Pb2TeS in R-3m by r²SCAN => magnetic moment 0.0 μB/atom
(SF6)(SeF6)7 in R-3 by HSE06+D3 => magnetic moment 0.0 μB/atom
La5Ge3N in I4/mcm by r²SCAN+rVV10 => magnetic moment 0.0 μB/atom
MgZnSn in P6_3mc by r²SCAN => magnetic moment 0.0 μB/atom